First-principles data

Crystal & Case & Functional & Remark & log10(θ) at adsorption-desorption equilibrium for the intact molecule, 400 °C, reactions ignored \\
\hline
a-HfO2 with 6.7 F/nm² & MoO2Cl2 adsorbed on a full inhibitor layer of (dimethylamino)trimethylsilane (bound by SiMe3(NMe2) + F* → C2H6N* + SiC3H9F; 2.5 per nm²), less one molecule per cell,, 1.19 nm² periodic slab, gas held at 10 Pa & transition-state theory on optB88-vdW//r²SCAN+rVV10 & not checked against measurements; one patch of a glass that a learned potential made; the slab has a lower form; with estimated vibrations & -4.9 \\